Simulation summary

crystal & system & functional & remark & result \\
\hline
otherwise Cl-saturated Si(001)(2×1) & reaction H2S(g) → SH* + H* (dissociative adsorption) at the two atoms of one dimer (bare Si and bare Si), 2.36 nm² cell & rev-vdW-DF2//r2SCAN+rVV10 & r2SCAN+rVV10 missed its lab check on barriers & activation energy with respect to the adsorbed reactant 0.25 eV; ETS relative to separated reactants -0.89 eV; reverse barrier height Eb,rev 1.68 eV \\
α-cristobalite SiO2(101) with 4.9 single Si-OH groups per nm² & etch step (*NH)2(*O)SiF + H(g) → (*NH)(*O)SiHF + *NH• (H• breaking the Si-N back bond, from the Si side; NH in place of two of the site's O neighbours), 1.63 nm² cell & RPBE//r2SCAN+rVV10 & r2SCAN+rVV10 missed its lab check on barriers; semilocal DFT tends to lower or remove radicals' barriers & reaction barrier with respect to the adsorbed reactant 1.28 eV; transition state energy with respect to the separated reactants 1.36 eV; overall barrier (largest rise from any state to a later one) 1.36 eV \\
2×1 reconstruction of the clean Si(001) surface & reaction SiHCl3(g) → SiCl3* + H* (dissociative adsorption) at neighbouring atoms of two dimers in one row (bare Ge and bare Ge), 2.36 nm² cell & r2SCAN+rVV10 & this method missed its lab check on barriers; a state with two lone dangling bonds may have a lower, spin-polarized form & activation energy with respect to the adsorbed reactant 0.45 eV; ETS relative to separated reactants 0.01 eV; reverse barrier height Eb,rev 1.77 eV; overall energy barrier (largest rise from any state to a later one) 0.45 eV \\
bare (110) face of InP & reaction AsH2C(CH3)3(g) → AsHC(CH3)3* + H* (dissociative adsorption; AsHC(CH3)3 goes to the In atom and H to the P atom) at two bonded surface atoms (bare In and bare P), 1.47 nm² cell & RPBE//r2SCAN+rVV10 & r2SCAN+rVV10 missed its lab check on barriers & ΔE‡ relative to the adsorbed reactants 0.97 eV; TS energy relative to isolated reactants 0.85 eV; energy barrier in the reverse direction 1.11 eV \\